1. orthorhombic Sn3AgSr2 [#25]: r²SCAN states at the Fermi level 0.34 per eV per atom
2. Ba3Rh4In2 [C2/m]: r²SCAN electrons per atom (filled shells, Ba 5p) 5.9, band centre from the Fermi level (filled shells, Ba 5p) -13.65 eV, electrons per atom (filled shells, Rh 4d) 8.6, band centre from the Fermi level (filled shells, Rh 4d) -1.86 eV, electrons per atom (filled shells, In 5s) 1.4, band centre from the Fermi level (filled shells, In 5s) -5.90 eV
3. cubic Ga7Hf [#225]: r²SCAN (remark: metallic, and in good metals electrons carry most of the heat) bulk over shear modulus 5.59, longitudinal sound speed 3.57 km/s, transverse sound speed 1.36 km/s, mean sound speed 1.54 km/s, Debye temperature 177 K, minimum lattice thermal conductivity 0.52 W/(m K)
4. triclinic TlIBr3 [#2]: r²SCAN+rVV10 band centre from the valence band top (filled shells, Br 4p) -1.75 eV
5. trigonal TiHfAsP [#164]: r²SCAN absorption of a small sphere in water (400 to 700 nm) 14 μm²/μm³, absorption of a small sphere in water (700 to 1350 nm) 5.5 μm²/μm³
6. orthorhombic LN [#38]: r²SCAN shifted to the HSE06 gap refractive index at 589 nm (along a) 2.12, refractive index at 589 nm (along b) 2.15, refractive index at 589 nm (along c) 2.11 [experiment: LiNbO3 (trigonal 3m, R3c): refractive index = 2.272 (in the basal plane), refractive index = 2.187 (along c)]
7. triclinic CuAgF3 [#2]: HSE06 computed least direct gap 3.78 eV
8. LaEu2PdPt2Pb3 [Amm2]: r²SCAN computed band gap 0.00 eV
9. orthorhombic Ta2CrO5N [#31]: r²SCAN+U electron density of states mass 1.2 m_e, effective density of conduction states at 300 K 3.4e+19 per cm³, distance to the next conduction band of its spin 0.16 eV, hole mass 5.9 m_e, hole density of states mass 7.2 m_e, effective density of valence states at 300 K 4.9e+20 per cm³
10. monoclinic Ni2FeCa4C5 [#12]: r²SCAN electron density of states mass 2.1 m_e, effective density of conduction states at 300 K 7.5e+19 per cm³, distance to the next conduction band of its spin 0.19 eV, hole mass 1.4 m_e, hole density of states mass 3.6 m_e, effective density of valence states at 300 K 1.7e+20 per cm³
11. ilmenite-type lithium metaarsenate: r²SCAN distance to the next valence band 0.01 eV
12. tetragonal Al2Rh2Mn2TaTi [#115]: r²SCAN states at Fermi level with spin-orbit coupling 0.05 per eV per atom, cohesive energy with spin-orbit coupling 5.13 eV/atom